{"formula": "monoclinic CdBiS2Br", "sg": "C2/m", "case": "(100) surface, thickness t = 13.3 Å", "xc": "r²SCAN", "theoretical Eg (direct) [eV]": 1.190}
{"formula": "orthorhombic PtPdSi", "sg": "Amm2", "case": "neutral palladium-on-silicon antisite defect (next to 4 Pd and 5 Pt), relative to the pure elements, supercell of 36 atoms", "xc": "r2SCAN+rVV10", "remark": "doubtful: it includes the strain energy of another functional's geometry", "E_form [eV]": 2.7}